Simulation summary

AM05 run on Cd5S2Se2Te (space group R3m) finished: ΔHf = -0.52 eV per atom
r2SCAN meta-GGA run on Y2NiIn (space group P4/mmm) finished: ΔHf = -0.48 eV per atom
r2SCAN meta-GGA run on La2Co3Ni (space group R-3m) (remark: doubtful: it relaxed to a cell whose proportions differ from the given one's by over 8%) finished: ΔHf = -0.05 eV per atom
vdW-DF3-opt2 run on TiCu2Al (space group Fm-3m) finished: ΔHf = -0.33 eV per atom
OFR2 run on Hf2Zr3NbN6 (space group P-6m2) (remark: doubtful: it includes the strain energy of another functional's geometry) finished: ΔHf = -1.84 eV per atom
r2SCAN meta-GGA run on BeMg2ZnS4 (space group P-42m) finished: ΔHf = -1.34 eV per atom
HSE06 hybrid DFT run on MnAg2 (space group P4/nmm) (remark: not the ground state; doubtful) finished: ΔHf = 0.06 eV per atom
PET-OMat-S (machine-learned potential) run on YSc3Cu4Si4 (space group C2/m) finished: ΔHf = -0.63 eV per atom
PET-OMat-S (machine-learned potential) run on Rh2Ni4AlGe5 (space group I4/mmm) finished: ΔHf = -0.24 eV per atom
r2SCAN meta-GGA run on SrMgZnSi2 (space group I-4m2) finished: ΔHf = -0.36 eV per atom
PET-OMat-S (machine-learned potential) run on Cd3Hg3S2Se4 (space group P3m1) finished: ΔHf = -0.39 eV per atom
r2SCAN meta-GGA run on ScMnNi4 (space group F-43m) finished: ΔHf = -0.39 eV per atom
HSE06 hybrid DFT run on LuZr3 (space group Pmm2) (remark: doubtful: it includes the strain energy of another functional's geometry) finished: ΔHf = 0.02 eV per atom
r2SCAN meta-GGA run on ScTa5 (space group P-62m) finished: ΔHf = 0.30 eV per atom
TPSS run on RuPt3 (space group Cmmm) finished: ΔHf = 0.06 eV per atom
optB86b-vdW run on TiPtAl5 (space group P4/mmm) finished: ΔHf = -0.53 eV per atom